Computed values

a (0 1 0)-oriented TiTaPtAl3 surface (#38) (11.6 Å film) was studied in r2SCAN, where its specific surface energy equals 2.01 J/m^2. A substitutional zirconium impurity at the hafnium site in Hf2V2C3 (#12) (1 in 10) was studied in AM05 (remark: doubtful: it includes the strain energy of another functional's geometry), where its substitutional energy equals 0.16 eV.